Simulation summary

alpha-GeSe (space group Pnma), P_i | HSE06 hybrid DFT (remark: this charge state isn't settled) | d_NN(P–Se) at q = +3: 2.21 Å | d_NN(P–Se) at q = +2: 2.21 Å | d_NN(P–Se) at q = 0: 2.18 Å | d_NN(P–Se) at q = -1: 2.19 Å
SiO2 on Si(001) under 1.5% biaxial tension, interstitial H (charge -1; 5.3 Å into the amorphous SiO2 from the interface; nearest its centre are H at 0.0 Å, Si at 1.5 Å and O at 2.2 Å) in a stack | PBEsol on HSE06 geometries (remark: atoms' shifts narrowly missed their lab check; one small model of the interface) | initial-state contribution to the defect-induced Si 2p binding-energy shift of an atom 1.5 Å from the defect's center: -2.08 eV | initial-state contribution to the defect-induced O 1s binding-energy shift of an atom 2.2 Å from the defect's center: -2.43 eV | initial-state contribution to the defect-induced O 1s binding-energy shift of an atom 2.3 Å from the defect's center: -2.44 eV | defect-induced O 1s BE shift without final-state effects (mean of 2 atoms 2.8 Å from the defect center): -1.69 eV | initial-state contribution to the defect-induced O 1s binding-energy shift of an atom 3.3 Å from the defect's center: -0.48 eV | initial-state contribution to the defect-induced Si 2p binding-energy shift of an atom 3.4 Å from the defect's center: -1.54 eV
Cl on O's site in amorphous InGaZnO4, at an O site originally bonded to Ga at 1.90 Å, Zn at 2.13 Å, In at 2.18 Å, In at 2.25 Å, Fermi level at the conduction band minimum, against ½Cl2 and ½O2 | HSE06 hybrid DFT (remark: a learned potential made the glass; not checked against measurements; one site in one model; the ion has left its site, so it's more like an interstitial near a neutral vacancy; includes a lasting rearrangement of the glass) | energy required to form the defect in charge state -1: 2.81 eV
bixbyite In2O3 (space group Ia-3), C_O, defect charge -1, spin moment 1 μ_B, 1×10²⁰ defects per cm³, phonon-electron scattering not included | HSE06 (partly with r2SCAN force constants) + T-matrix and Boltzmann transport (remark: the same calculation in r2SCAN missed its lab check on dopants that give free carriers; the defect's scattering is probably a little low; leaves out scattering by the defect's spin or reorientation; the change in the bonds probably reaches beyond the atoms calculated) | relative decrease in lattice thermal conductivity κ_L at room temperature: 9.6 % | increase in inverse thermal conductivity at room temperature: 8.3 m K/kW
Mo(110)-(2×1) with 0.5 ML of O in threefold hollow sites, C atom (in CH3; bonded to 3 H, and to 3 Mo of the surface) of reacted InMe3 (split into CH3In (on Mo) and 2 × CH3 (on Mo)), areal coverage of 0.89 per square nanometer | RPBE ΔSCF on r2SCAN+rVV10 geometries (remark: not checked against measurements; other products may be lower) | ΔBE(C 1s) vs. C bonded to 3 H and In in InMe3(g) (adsorbate-free surface work function added): -0.40 eV
adatom of Se on free-standing monolayer WSe2 (2H) under 2% biaxial compression | rev-vdW-DF2 (remark: not checked against measurements) | binding energy of the free neutral atom to the sheet (positive if bound): 1.37 eV
CF2 adsorption complex on clean Cu(100), 0.99 intact molecules per nm² | rev-vdW-DF2 (remark: the same calculation in r2SCAN+rVV10 missed its lab check) | adsorption energy E_ads (negative = exothermic): -1.65 eV
the aqueous oxidation of the Si-Si bond of Si(SiH3)(SnH3)(OH)-SiH3 (a cluster model of SiGeSn) by peracetic acid, 3 further explicit waters, etchant at 1 mol/L, multistep oxidation | ωB97M-V/SMD//B3LYP-D4 (remark: this method missed its lab check) | electronic energy of the reactant complex relative to the isolated reactants: -41.9 kJ/mol | E_el(TS1) − E_el(separated reactants) for Si–O bond formation with 2 H transfers: 11.7 kJ/mol | electronic energy of INT (adduct) relative to infinitely separated reactants: 0.1 kJ/mol | electronic energy of the second transition state relative to the separated reactants (Si-O forms, Si-Si breaks, O-O breaks and 2 H transfers): 27.1 kJ/mol | electronic energy ΔE of the product complex referenced to the free reactants: -571.6 kJ/mol
bare TiN(100), reaction Ru(EtCp)2 → C14H17Ru* + H* (by C-H scission, on the surface's metal atoms; Ru(EtCp)2 = bis(ethylcyclopentadienyl)ruthenium) at a full inhibitor layer of trimethoxy(propyl)silane (bound by Si(nPr)(OMe)3 → SiC5H13O2* + CH3O*; 1.7 per nm²), 1.78 nm² cell, gas at 10 Pa | transition-state theory on rev-vdW-DF2//r2SCAN+rVV10 (remark: not checked against measurements; from a constrained structure, not a true saddle; other bonds change too; with estimated vibrations) | log10 of the backward rate constant (s⁻¹) at 250 °C: 12.9 | base-10 logarithm of the reactive sticking coefficient, 250 °C: -21.0
Ge(100)-(2×1), with one H on each dimer atom, reaction Ge-H* + HfCl4 → Ge-Cl* + HfHCl3 (ligand's swap with surface hydrogen), 1.28 nm² cell | r2SCAN+rVV10 (remark: not checked against measurements) | activation barrier relative to the adsorbed state: 1.24 eV | apparent activation energy (TS relative to the separated reactants): 0.68 eV | E_b,rev referenced to the adsorbed products: 0.14 eV | max(E_j − E_i) over all states i and later states j of the reaction path, including the desorbed state: 1.90 eV
(111) rs-MgO/rs-CaO SL, alternating 1 and 1 cation layers, zero-stress cell, space group R-3m, pseudocubic axes a ≤ b ≤ c, single domain, 0 K, constant strain | GGA-PBEsol (remark: not checked against measurements; r2SCAN+rVV10 misses the rise in permittivity seen in real (Be,Mg)O films) | out-of-plane ε_r between E = ±1 MV/cm: 13.5 | ΔP_⊥ at an out-of-plane field of 1 MV/cm: 1.10 μC/cm2 | energy stored per unit volume at 1 MV/cm along the layer normal: 0.55 J/cm³
intermediate of the gas-phase ligand exchange Ir(acac)(CO)2 + Al(CH3)2Cl → IrCl(CO)2 + Al(acac)(CH3)2, singlet, with both the old and the new bonds; acac: acetylacetonate | PW6B95-D3(BJ)//ωB97X-D3(BJ) (remark: not checked against measurements) | ΔH_298 with respect to the isolated reactants: -84.1 kJ/mol
amorphous phase of In-Ga-Zn-O with 1:1:2 cation stoichiometry, O atom (bonded to 2 In and 2 Zn at 2.00 to 2.26 Å), non-defective cell, melt-quench realization 4 | r2SCAN meta-GGA (remark: such values missed their lab check; a learned potential made the glass) | nuclear quadrupole coupling constant C_Q of ¹⁷O: 4.21 MHz | quadrupolar asymmetry parameter η_Q: 0.55
t-phase ZrO2 (space group P42/nmc) with 3.12 cation% Zn and 3.12 cation% Mo, relaxed lattice parameters and positions (zero stress), one Zr30ZnMoO64 SQS, no configurational averaging | r2SCAN meta-GGA (remark: the same calculation in r2SCAN+rVV10 missed its lab check) | average low-frequency dielectric constant at constant strain: 51.9 | lowest principal clamped static permittivity ε^S: 19.2 | intermediate principal value of the clamped static dielectric tensor: 62.7 | largest eigenvalue of the static dielectric tensor at fixed strain: 73.6
single Sn vacancy in a freestanding 1T-SnSe2 monolayer | rev-vdW-DF2 (remark: the same atoms are lower as another defect; such values missed their lab check) | (-1/0) CTL above the VBM: 1.22 eV | (-1/0) CTL below the CBM: -0.51 eV | Fermi-level position of the 0/-1 charge-state transition, with the vacuum level as zero: -4.96 eV
gaseous Mo(EtCp)2H2, name: bis(ethylcyclopentadienyl)dihydridomolybdenum | ωB97X-D3(BJ) | energy of zero-point vibrations: 8.211 eV
orthorhombic Pca2₁ HfO2, (001) epitaxial film, in-plane biaxial strain +3% | GGA-PBEsol (remark: not checked against measurements) | calculated electronic band gap: 4.43 eV
Al(CH3CH(CH2)CH3)2 + RhF6 → Al(CH3CH(CH2)CH3)2F + RhF5 (all species adsorbed, RhAl(110), Al/Rh termination) | RPBE//rev-vdW-DF2 (remark: a lower minimum lies just before the saddle; further bonds break past the saddle; the top lies below the separated reactants or products) | activation energy relative to the separately adsorbed reactants: -1.00 eV
L21 Ni2HfAl, structure optimized with r2SCAN | r2SCAN+SOC | ρ₀ × λ, isotropic constant electron mean free path: 9.87 ×10⁻¹⁶ Ω m²
3C-SiC (F-43m) with Sb on 3.12% of the Si sites (1.5×10²¹ cm⁻³), periodic array of neutral dopants, at the undoped r2SCAN lattice, no spin-orbit coupling | r2SCAN meta-GGA (remark: the same calculation in HSE06 missed its lab check) | calculated bandgap shift upon doping, measured between the host-like band edges: -0.020 eV
hydroxyl-terminated α-Al2O3(0001) (15.3 μ-OH/nm²), band of the symmetric Si-Cl stretch of Cl bonded to Si (mixed with the motion of the slab's own bonds; skeletal bend at Si bonded to three Cl and O; one mode per cell) at the reacting site after the step O-H* + SiCl4 → O-SiCl3* + HCl, cell area 1.4 nm² | GGA-PBEsol (remark: not checked against measurements; the product may have lower forms; less sure, as it couples to atoms that were held) | infrared band strength per cell for out-of-plane polarisation: 29 km/mol
α-cristobalite SiO2(101) with 4.9 Q³ silanols/nm², Si atom (in C4H12NSi; bonded to N and 2 C, and to O of the surface) of the adsorbed product of the step O-H* + SiMe2(NMe2)2 → O-SiMe2(NMe2)* + HNMe2, areal coverage of 0.61 per square nanometer | PBEsol ΔSCF on r2SCAN+rVV10 geometries (remark: not checked against measurements; the product may have lower forms) | change in Si 2p3/2 binding energy from that of Si bonded to 2 N and 2 C in bis(dimethylamino)dimethylsilane (BDMADMS) vapour: 1.04 eV
the gas-phase ion-pair formation e⁻ + GeF(NH2) → GeF⁺ + NH2⁻ + e⁻ | r2SCAN-D4//ωB97X-D3(BJ) (remark: not checked against measurements) | 0 K thermochemical threshold energy: 10.87 eV
elementary step CH2NH2* + * → CH2NH* + H* on Ru(0001) | r2SCAN+rVV10//rev-vdW-DF2 (remark: the same calculation in rev-vdW-DF2 missed its lab check) | energy barrier for the surface reaction from the adsorbed initial state: 1.15 eV